{"compound": "(100) InSc2Zr surface", "space_group": "I-4m2", "system": "8.7 Å thin film", "method": "SCAN+rVV10", "remark": "doubtful: it includes the strain energy of another functional's geometry", "E_surf [J m-2]": 1.5}
{"compound": "(11-20) IrSr2Zn surface", "space_group": "R3m", "system": "19.5 Å thin film", "method": "r2SCAN+SOC", "remark": "doubtful: it includes the strain energy of another functional's geometry", "E_surf [J m-2]": 0.7}
{"compound": "(100) ordered SrS0.8Se0.2 surface", "space_group": "C2/m", "system": "6.1 Å thin film", "method": "DFT (r2SCAN)", "E_surf [J m-2]": 1.3}
{"compound": "(110) CuGaRhTa surface", "space_group": "F-43m", "system": "10.8 Å thin film", "method": "rMS-RPBEl", "remark": "doubtful: it includes the strain energy of another functional's geometry", "E_surf [J m-2]": 1.9}
{"compound": "(100) LiRbSe surface", "space_group": "P4/nmm", "system": "16.0 Å thin film", "method": "SCAN", "remark": "doubtful: it includes the strain energy of another functional's geometry", "E_surf [J m-2]": 0.4}
{"compound": "(010) InSb3Se6 surface", "space_group": "P21/m", "system": "8.2 Å thin film", "method": "DFT (LDA)", "remark": "doubtful: it includes the strain energy of another functional's geometry", "E_surf [J m-2]": 0.4}
{"compound": "VNiGe", "space_group": "P21/m", "system": "(001) surface, 13.4 Å film", "method": "DFT (LDA)", "remark": "doubtful: it includes the strain energy of another functional's geometry", "E_surf [J m-2]": 2.6}
{"compound": "(001) BiGaO3 surface", "space_group": "Pnma", "system": "10.8 Å thin film", "method": "DFT (r2SCAN)", "remark": "doubtful: the cells may differ in a second way, such as a distortion that only some of them made, so their differences needn't come from the stated change", "E_surf [J m-2]": 0.5}
{"compound": "NiTaO4", "space_group": "I41md", "system": "(110) surface, 4.6 Å film", "method": "DFT (r2SCAN)", "E_surf [J m-2]": 1.1}
{"compound": "(100) PtRhScSn surface", "space_group": "I-4m2", "system": "6.3 Å thin film", "method": "hybrid DFT (HSE06)", "remark": "doubtful: it includes the strain energy of another functional's geometry", "E_surf [J m-2]": 1.5}
{"compound": "InAl3PAs3", "space_group": "R3m", "system": "(11-20) surface, 8.1 Å film", "method": "HISS", "remark": "doubtful: it includes the strain energy of another functional's geometry", "E_surf [J m-2]": 0.8}
{"compound": "(10-10) CrRh5 surface", "space_group": "P-62m", "system": "16.0 Å thin film", "method": "r2SCAN+rVV10", "E_surf [J m-2]": 3.3}
{"compound": "(100) SiTi surface", "space_group": "Cmmm", "system": "16.2 Å thin film", "method": "DFT (r2SCAN)", "E_surf [J m-2]": 1.6}
{"compound": "(100) AlGaHf surface", "space_group": "P4/nmm", "system": "5.8 Å thin film", "method": "DFT (r2SCAN)", "E_surf [J m-2]": 1.8}
{"compound": "BaIrGa2", "space_group": "R-3m", "system": "(11-20) surface, 8.6 Å film", "method": "hybrid DFT (HSE06)", "remark": "doubtful: it includes the strain energy of another functional's geometry", "E_surf [J m-2]": 1.0}
{"compound": "HfTi3Pd2", "space_group": "P4mm", "system": "(110) surface, 8.8 Å film", "method": "SevenNet-l3i5 (machine-learned potential)", "E_surf [J m-2]": 1.3}
{"compound": "(11-20) AsBa2GaPt6 surface", "space_group": "R-3m", "system": "13.4 Å thin film", "method": "DFT (r2SCAN)", "E_surf [J m-2]": 0.9}
{"compound": "MgZrIrAl", "space_group": "F-43m", "system": "(110) surface, 4.5 Å film", "method": "DFT (r2SCAN)", "E_surf [J m-2]": 1.5}
{"compound": "(11-20) BaGeZn surface", "space_group": "P63/mmc", "system": "4.4 Å thin film", "method": "DFT (PBEsol)", "E_surf [J m-2]": 0.7}
{"compound": "(100) Nb6PdV surface", "space_group": "I4/mmm", "system": "9.1 Å thin film", "method": "DFT (r2SCAN)", "E_surf [J m-2]": 2.2}
{"compound": "(010) Mo3Nb2Ta surface", "space_group": "Amm2", "system": "4.8 Å thin film", "method": "WC", "remark": "doubtful: it includes the strain energy of another functional's geometry", "E_surf [J m-2]": 3.3}
{"compound": "Ag2ZnF5", "space_group": "Cmcm", "system": "(001) surface, 10.6 Å film", "method": "HISS", "remark": "doubtful: it includes the strain energy of another functional's geometry", "E_surf [J m-2]": 0.1}
{"compound": "(110) NiRhY3 surface", "space_group": "P21/m", "system": "13.7 Å thin film", "method": "DFT (r2SCAN)", "E_surf [J m-2]": 1.4}
{"compound": "(100) Ag2Se3Si surface", "space_group": "Cmc21", "system": "18.0 Å thin film", "method": "DFT (r2SCAN)", "E_surf [J m-2]": 0.1}